At the vdW-DF3-opt2 level, tetragonal YOI (P4/nmm) shows a volume of 23.4 Å³ per atom. At the DFT-r2SCAN level, ZrCuSiAs-type ZnLaAsO (temperature: 300) shows a share of the heat-carrying phonons' scattering that is by four-phonon collisions at 300 K by the Boltzmann equation in r2SCAN of 6 % and a free path beyond which half of the heat is carried at 300 K by the Boltzmann equation in r2SCAN of 20.1 nm.